{"compound": "NaLaSnO4", "space_group": "P4/nmm", "method": "DFT (r2SCAN)", "formation energy [eV/atom]": -2.46}
{"compound": "GaAlIn2P2Sb2", "space_group": "Cm", "system": "-0.8% biaxial strain in the (010) plane", "method": "hybrid DFT (HSE06)", "longest distance from Sb to its first shell of neighbours [Å]": 2.815, "strain normal to the (010) plane [%]": 0.498}